{"compound": "antipolar orthorhombic Pbca HfO2", "system": "film constrained in plane to the (101) net of the polar phase, biaxially strained by +3%, in its own energetically favored orientation", "method": "HSE06 on r2SCAN+rVV10 geometries", "remark": "not checked against measurements", "highest filled level relative to the polar Pca21 film's (aligned at the anions) [eV]": -0.08, "lowest empty level relative to the polar Pca21 film's (aligned at the anions) [eV]": -0.22}